Relaxed structures from a DFT study of these cases:
- an O vacancy with added N near the interface of amorphous ZrO2 on amorphous Al2O3
- an O vacancy near the interface of amorphous ZrO2 on amorphous Al2O3

They can include metastable forms and reference structures, such as a clean host or a free molecule. Learned potentials proposed many of the starting structures, and made any amorphous part.

A periodic cell (Al52NO157Zr40, charge -1), relaxed in HSE06:
250
Lattice="11 0 0 0 11 0 0 0 23.5601" pbc="T T T"
Al 3.273 7.138 0.085
O 0.702 4.512 0.156
Zr 0.016 6.557 0.177
Zr 4.623 2.242 0.431
Zr 1.096 9.468 0.401
O 9.602 3.084 0.527
O 7.121 7.267 0.495
O 2.283 0.153 0.583
O 3.725 5.413 0.551
Zr 8.116 1.788 0.811
Zr 4.47 9.982 1.046
O 10.089 8.28 1.067
Zr 8.037 8.921 1.07
O 1.663 7.558 1.249
O 4.369 7.758 1.427
O 8.576 10.943 1.403
O 7.403 4.994 1.611
O 0.855 1.959 1.683
O 6.298 9.814 1.747
Zr 5.316 5.769 1.909
O 4.329 1.062 1.99
O 4.979 3.656 2.006
O 10.225 5.857 2.11
Zr 10.991 3.826 2.182
O 0.742 9.806 2.387
O 6.932 1.613 2.545
O 3.3 9.856 2.678
Zr 2.066 0.589 2.768
O 1.575 4.331 3.127
Zr 10.623 8.05 3.079
O 8.473 8.95 3.118
Zr 2.963 7.916 3.237
Zr 8.245 5.334 3.427
O 3.909 6.118 3.376
O 6.627 6.698 3.379
Zr 7.389 10.798 3.44
Zr 5.171 2.375 3.597
O 9.463 3.6 3.57
O 1.242 7.088 3.886
O 3.285 1.577 4.113
O 9.046 0.708 4.198
O 6.925 3.916 4.224
O 9.367 6.946 4.385
O 0.969 0.72 4.464
O 6.064 9.578 4.466
Zr 2.666 4.982 4.648
O 4.404 3.896 4.712
Zr 7.447 7.959 4.874
Zr 8.337 2.486 5.019
O 10.88 8.947 4.971
O 6.492 1.413 5.067
O 3.461 8.412 5.101
Zr 10.383 10.82 5.533
O 1.82 3.385 5.66
O 7.501 5.977 5.699
O 8.477 9.635 5.672
Zr 2.318 1.388 5.97
Zr 5.811 4.753 6.015
Zr 10.879 7.143 6.091
O 1.587 5.929 6.16
Zr 4.763 9.445 6.158
O 4.13 0.414 6.297
O 10.003 1.919 6.273
O 10.199 5.162 6.293
O 4.136 5.896 6.463
O 6.49 8.318 6.647
O 7.736 3.469 6.687
O 1.26 10.857 6.765
O 4.894 3.255 7.212
Zr 0.737 4.108 7.219
O 1.09 8.09 7.449
Zr 5.709 1.397 7.508
Zr 8.504 5.24 7.53
O 9.395 7.285 7.632
Zr 7.791 9.709 7.584
O 9.902 10.463 7.589
O 7.753 0.813 7.655
Zr 2.846 6.896 7.721
O 1.589 2.304 7.908
O 3.753 8.73 7.946
O 5.806 10.345 7.916
O 6.436 5.278 7.979
Zr 9.538 1.608 8.26
O 10.018 3.715 8.413
O 1.562 5.396 8.52
Zr 0.735 9.88 8.459
O 4.002 0.983 8.896
Zr 5.113 4.219 9.065
O 6.166 2.4 9.245
O 4.095 6.034 9.449
O 10.996 0.735 9.512
O 8.349 9.233 9.471
O 8.628 5.576 9.553
Zr 4.318 10.003 9.567
Zr 2.292 1.786 9.78
O 3.236 3.625 9.773
O 2.192 10.409 9.804
Zr 9.47 7.444 9.932
O 0.017 8.753 10.028
O 8.95 2.182 10.118
O 5.777 8.56 10.105
O 2.163 7.387 10.164
Zr 2.147 5.37 10.483
Zr 9.623 4.053 10.628
O 0.836 3.755 10.652
O 5.842 10.956 10.699
Zr 5.647 1.886 11.146
O 5.632 4.016 11.084
O 10.641 6.074 11.103
Zr 4.628 7.224 11.128
Zr 7.279 9.591 11.199
O 3.656 9.069 11.429
Zr 10.218 0.837 11.46
O 3.733 1.602 11.462
Zr 1.577 8.901 11.518
O 8.561 7.916 11.63
O 1.325 1.455 11.728
O 8.259 0.321 11.914
O 8.28 4.445 12.143
O 10.204 2.71 12.25
O 3.199 5.962 12.182
N 6.191 6.649 12.171
Al 6.556 4.893 12.262
O 0.011 10.121 12.286
Al 0.902 3.181 12.36
Al 2.758 1.223 12.915
Al 10.784 6.281 12.874
O 6.508 2.072 12.954
O 1.136 7.467 13.015
Al 7.589 7.373 13.123
O 0.679 4.778 13.229
O 7.052 9.152 13.194
O 2.139 10.502 13.429
Al 8.14 1.316 13.514
O 2.219 2.892 13.553
O 9.132 6.312 13.704
O 4.274 0.655 13.835
Al 2.757 6.612 13.804
O 9.845 0.736 13.856
O 6.641 4.609 14.039
Al 8.421 4.551 14.117
Al 0.352 10.673 14.058
O 3.552 8.204 14.176
Al 5.658 1.522 14.426
O 8.675 2.819 14.442
Al 3.597 10.031 14.445
O 4.393 5.869 14.67
O 7.064 0.463 14.75
Al 1.523 4.081 14.842
O 6.795 7.364 14.943
Al 6.883 9.684 14.865
O 0.856 1.195 15.105
Al 10.233 2.116 15.092
O 1.956 5.829 15.248
Al 4.928 7.538 15.178
Al 5.425 4.622 15.292
O 5.199 9.514 15.446
O 10.831 9.642 15.402
O 10.837 3.825 15.509
O 5.239 2.822 15.566
O 8.249 9.182 15.87
O 8.435 5.208 15.98
O 3.079 10.808 15.968
Al 8.214 7.313 16.103
Al 2.194 1.339 16.231
O 2.392 3.19 16.176
O 9.985 7.082 16.403
O 9.629 1.226 16.505
Al 10.237 5.181 16.614
Al 9.339 10.429 16.55
Al 0.06 8.459 16.689
O 4.342 7.368 16.849
Al 2.248 6.241 16.986
O 5.849 4.882 17.062
Al 4.362 10.313 17.177
Al 5.5 2.429 17.334
O 1.627 7.913 17.346
O 5.29 0.756 17.465
O 7.246 2.856 17.547
Al 7.636 4.666 17.51
O 0.71 5.494 17.546
O 7.364 7.15 17.69
Al 8.504 1.66 17.755
O 10.369 9.71 17.821
O 8.034 10.98 17.831
O 2.459 1.544 17.943
Al 2.516 3.385 17.968
Al 5.623 7.629 17.997
O 9.577 4.374 18.125
O 3.178 5.177 18.071
O 5.556 9.355 18.199
O 2.98 10.067 18.397
O 4.388 3.171 18.591
Al 4.886 4.988 18.627
Al 2.131 8.655 18.88
Al 6.903 10.231 18.909
O 1.149 3.543 19.151
Al 0.129 5.045 19.225
O 9.116 2.058 19.33
O 7.601 5.112 19.255
Al 2.668 0.503 19.446
O 5.299 6.587 19.357
Al 10.685 10.376 19.433
Al 8.003 6.947 19.464
O 9.732 6.837 19.677
O 7.666 8.838 19.709
O 0.845 0.629 19.759
Al 8.795 3.834 19.78
O 0.671 8.977 19.845
O 1.118 6.23 20.173
O 3.032 7.919 20.177
O 6.681 0.415 20.284
Al 0.981 2.305 20.403
O 2.733 1.996 20.473
O 5.317 4.439 20.454
Al 3.954 3.216 20.581
Al 0.004 7.541 20.612
O 9.437 10.789 20.58
Al 8.239 1.278 20.715
O 10.233 4.226 20.755
O 3.728 10.63 20.761
O 7.799 3.035 21.044
Al 2.681 6.308 21.015
Al 5.699 6.081 21.177
O 7.245 6.955 21.172
Al 5.249 0.281 21.447
O 2.962 4.524 21.354
Al 7.23 8.69 21.413
Al 3.944 8.878 21.393
O 5.04 2.225 21.598
O 5.643 9.362 21.697
Al 6.352 3.463 21.847
O 4.303 6.95 21.94
O 0.431 2.409 22.112
O 0.039 8.048 22.315
Al 9.495 10.633 22.332
O 8.438 1.021 22.486
Al 10.32 3.851 22.569
O 6.367 5.072 22.594
O 8.373 9.301 22.603
O 1.93 6.346 22.664
O 9.39 5.493 22.966
Al 2.468 4.548 23.122
O 3.102 8.932 23.053
O 0.028 10.944 23.088
O 5.06 0.349 23.224
O 2.75 2.779 23.45
Al 1.247 1.545 23.513
O 6.556 2.698 23.503
Al 7.721 5.704 23.54

A periodic cell (Al52O158Zr40), relaxed in r2SCAN:
250
Lattice="11 0 0 0 11 0 0 0 23.5601" pbc="T T T"
O 0.706 4.513 0.14
Al 3.284 7.14 0.101
Zr 0.019 6.554 0.165
Zr 1.106 9.468 0.345
Zr 4.631 2.247 0.43
O 9.6 3.1 0.502
O 7.092 7.281 0.495
O 2.322 0.141 0.591
O 3.729 5.409 0.56
Zr 8.133 1.781 0.829
O 10.073 8.268 1.031
O 8.844 10.893 0.974
Zr 8.027 8.954 1.07
Zr 4.485 9.998 1.086
O 1.67 7.544 1.282
O 4.383 7.771 1.445
O 7.403 4.99 1.583
O 0.842 1.94 1.652
O 6.359 9.914 1.808
Zr 5.325 5.784 1.909
O 4.365 1.045 1.998
O 4.979 3.648 2.036
O 10.207 5.851 2.101
Zr 10.997 3.81 2.155
O 0.734 9.786 2.374
O 7 1.522 2.56
O 3.309 9.843 2.728
Zr 2.036 0.569 2.766
Zr 10.576 8.071 3.03
O 1.609 4.32 3.083
O 8.497 8.992 3.125
Zr 2.916 7.898 3.262
Zr 8.237 5.302 3.398
O 3.899 6.108 3.397
O 6.63 6.689 3.385
O 9.461 3.564 3.54
Zr 5.182 2.335 3.59
Zr 7.294 10.732 3.663
O 1.161 7.049 3.943
O 3.27 1.541 4.106
O 9.054 0.689 4.152
O 6.902 3.869 4.228
O 9.327 6.911 4.365
O 0.931 0.676 4.462
O 5.935 9.419 4.492
Zr 2.684 4.909 4.643
O 4.383 3.8 4.788
Zr 7.415 7.889 4.948
O 6.495 1.301 5.032
Zr 8.333 2.466 4.991
O 10.804 8.92 4.974
O 3.318 8.361 5.175
Zr 10.311 10.786 5.522
O 1.754 3.304 5.601
O 7.446 5.926 5.734
O 8.301 9.716 5.665
Zr 10.893 7.028 5.913
Zr 2.296 1.324 5.962
Zr 5.774 4.663 6.118
O 10.155 5.042 6.193
O 1.593 5.817 6.202
Zr 4.695 9.38 6.196
O 4.117 0.362 6.283
O 10 1.884 6.283
O 4.141 5.894 6.445
O 7.725 3.375 6.703
O 6.452 8.245 6.729
O 1.232 10.758 6.75
Zr 0.641 3.976 7.159
O 4.884 3.23 7.37
O 9.42 7.233 7.431
Zr 8.463 5.222 7.523
Zr 5.592 1.361 7.649
O 0.873 7.955 7.603
O 9.802 10.433 7.586
O 7.627 0.757 7.708
Zr 2.824 6.824 7.704
Zr 7.701 9.637 7.73
O 1.585 2.239 7.888
O 3.59 8.678 7.949
O 5.707 10.272 7.983
O 6.468 5.165 8.056
Zr 9.399 1.557 8.255
O 9.958 3.61 8.392
Zr 0.634 9.964 8.472
O 1.15 5.43 8.601
O 3.905 0.891 8.864
Zr 10.692 6.992 9.265
Zr 5.186 4.162 9.389
O 3.853 6.026 9.358
O 10.916 0.733 9.519
O 6.102 2.27 9.493
O 9.009 5.689 9.452
Zr 4.205 9.937 9.584
O 8.234 9.501 9.69
Zr 2.229 1.772 9.832
O 3.202 3.629 9.782
O 5.739 8.463 9.876
O 2.085 10.371 9.864
O 10.808 8.819 10.037
O 8.886 2.155 10.141
O 1.721 7.302 10.097
Zr 2.118 5.294 10.548
O 0.869 3.602 10.616
Zr 9.664 4.01 10.554
O 6.156 5.587 10.629
Zr 4.842 7.112 10.979
O 5.606 10.648 11.017
O 10.824 5.91 11.116
O 3.547 8.81 11.275
Zr 7.154 9.454 11.301
O 3.679 1.397 11.388
Zr 5.712 1.638 11.442
Zr 10.054 0.821 11.492
O 5.254 3.6 11.509
Zr 1.479 8.924 11.506
O 1.244 1.383 11.768
O 7.999 0.456 11.959
O 8.271 4.367 12.053
Al 6.539 4.632 12.069
O 3.286 6.042 12.114
O 6.424 7.53 12.222
O 10.18 2.725 12.256
O 10.895 10.082 12.315
Al 0.894 3.102 12.361
Al 10.885 6.238 12.849
Al 2.749 1.194 12.884
O 1.158 7.461 13.025
O 6.459 2.124 13.244
O 0.779 4.747 13.19
O 7.85 9.117 13.352
O 2.114 10.47 13.353
O 2.264 2.868 13.508
O 9.178 6.332 13.54
Al 7.629 7.335 13.467
Al 8.071 1.358 13.609
O 4.271 0.674 13.845
O 9.81 0.78 13.832
O 6.708 5.02 13.833
Al 2.808 6.672 13.765
Al 8.45 4.58 14.009
Al 0.315 10.688 14.041
O 3.513 8.267 14.186
Al 3.567 10.049 14.381
O 8.669 2.893 14.469
O 4.471 6.042 14.606
O 7.148 0.434 14.848
Al 5.604 1.435 14.762
Al 1.603 4.073 14.804
Al 7.073 9.679 14.889
O 0.867 1.212 15.048
Al 10.252 2.165 15.064
O 6.834 7.434 15.069
Al 5.537 4.816 15.201
O 2.037 5.826 15.216
Al 4.907 7.691 15.213
O 5.292 9.541 15.29
O 10.822 9.707 15.437
O 5.31 3.086 15.454
O 10.885 3.867 15.453
O 8.45 5.277 15.919
O 2.999 10.714 15.925
O 2.421 3.164 16.147
O 8.286 9.211 16.076
Al 2.2 1.31 16.203
Al 8.264 7.397 16.259
O 10.031 7.119 16.397
O 9.684 1.299 16.506
Al 10.261 5.196 16.572
Al 9.386 10.506 16.617
O 5.212 0.948 16.699
Al 0.082 8.522 16.72
O 4.389 7.542 16.888
O 5.904 4.996 17.027
Al 2.233 6.259 16.969
Al 4.388 10.376 17.06
Al 5.51 2.604 17.185
O 1.653 7.945 17.343
O 7.256 2.903 17.51
Al 7.679 4.708 17.485
O 0.717 5.515 17.522
Al 8.562 1.763 17.75
O 7.381 7.206 17.766
O 8.072 0.092 17.867
O 2.519 1.525 17.914
Al 2.568 3.379 17.935
O 10.401 9.763 17.882
O 3.215 5.208 18.018
O 9.568 4.383 18.059
Al 5.662 7.777 18.052
O 5.659 9.558 18.113
O 3.093 10.102 18.387
O 4.439 3.186 18.509
Al 4.922 5.061 18.596
Al 2.195 8.7 18.863
Al 7.037 10.255 18.958
O 1.18 3.56 19.102
Al 0.175 5.072 19.212
O 7.629 5.143 19.239
O 9.168 2.114 19.333
O 5.317 6.669 19.359
Al 2.688 0.519 19.452
Al 8.039 6.947 19.499
Al 10.696 10.405 19.531
O 9.777 6.866 19.663
O 7.7 8.839 19.732
O 0.875 0.662 19.754
Al 8.819 3.88 19.774
O 0.739 9.015 19.856
O 1.164 6.257 20.149
O 6.685 0.474 20.244
O 3.074 7.947 20.169
O 2.767 2.043 20.43
Al 1.002 2.341 20.381
O 5.317 4.482 20.393
Al 3.986 3.255 20.582
Al 0.055 7.575 20.602
Al 8.276 1.314 20.702
O 10.273 4.277 20.72
O 9.45 10.834 20.683
O 3.728 10.664 20.785
O 7.822 3.098 21.027
Al 2.711 6.332 21.02
Al 5.7 6.098 21.17
O 7.268 6.943 21.188
Al 5.277 0.302 21.445
O 2.98 4.541 21.355
Al 7.243 8.677 21.433
Al 3.955 8.903 21.405
O 5.067 2.255 21.598
O 5.662 9.382 21.66
Al 6.389 3.466 21.875
O 4.319 6.967 21.953
O 0.444 2.443 22.083
O 0.097 8.069 22.311
O 8.337 1.111 22.452
Al 10.323 3.863 22.543
O 6.343 5.082 22.587
O 8.384 9.265 22.585
Al 9.407 10.72 22.553
O 1.948 6.354 22.665
O 9.384 5.505 22.936
O 0.103 10.987 23.018
Al 2.473 4.548 23.119
O 3.112 8.932 23.06
O 5.089 0.347 23.226
O 2.751 2.772 23.434
Al 1.251 1.52 23.476
O 6.566 2.734 23.537
Al 7.712 5.73 23.512
